First-principles data

Q: What does r2SCAN give for zinc-blende HgS?
A: The formation energy from the elements is -0.3 eV atom⁻¹.
In experiments on it, the formation enthalpy is -53.6 kJ/mol (metacinnabar, 298 K).

Q: What does PBE+U give for Gd3RuRh4 (Cmcm)?
A: The formation energy from the elements is -0.4 eV atom⁻¹.

Task: estimate the LDA result for Ba3TaHf2O9 (P4/mmm) (remark: doubtful: it includes the strain energy of another functional's geometry).
Answer: formation energy from the elements -3.7 eV atom⁻¹

Task: estimate the rev-vdW-DF2 result for Ge2BiSbTe5 (R3m, #160).
Answer: formation energy from the elements -0.1 eV atom⁻¹

Q: What does MACE-MPA-0 (machine-learned potential) give for LiPO3 (R-3c, #167)?
A: The formation energy from the elements is -2.2 eV atom⁻¹.
Measurements on LiPO3 (monoclinic, P2/c) find a formation enthalpy of -1254.8 kJ/mol, or -2.601 eV/atom (298 K).

Task: estimate the PBE+D3(BJ) result for VSnS2Se2 (P3m1, #156).
Answer: formation energy from the elements -0.5 eV atom⁻¹

Q: What does PBEsol give for BaPbTi2O6 (Pmm2)?
A: The formation energy from the elements is -2.8 eV atom⁻¹.

Task: estimate the LDA result for Ga3AlN3P (P3m1).
Answer: formation energy from the elements -0.6 eV atom⁻¹